Sc2MoC3 [Pbam, #55]
functional: DFT (r2SCAN)
volume per atom: 12 Å3/atom